monoclinic HfO2, F_O-In_Hf pair, charge 0, on the O site with 3 Hf at 2.04 to 2.14 Å, atom: Hf with 6 O at 2.05 to 2.19 Å and 1 F at 2.15 Å, 2.1 Å from the defect | r2SCAN | ground-state partial charge on hafnium from Bader analysis 2.67 e | shift in the QTAIM atomic charge of Hf from its value in the defect-free crystal 0.02 e